We ran r²SCAN on the (20-1) facet of PdAuO2 (C2/m, #12) and found that its surface energy per unit area is 0.63 J m⁻².
We ran r2SCAN+U on the (102) surface of NaSrFeF6 (P212121) and found that its surface energy per unit area is 0.56 J m⁻².
When the (11-20) facet of wurtsalt ZnZrN2 is calculated with r2SCAN+rVV10, the surface energy per unit area is 1.85 J m⁻².
When the (210) facet of perovskite-type EuRh3B is calculated with r2SCAN+rVV10, the surface energy per unit area is 2.32 J m⁻².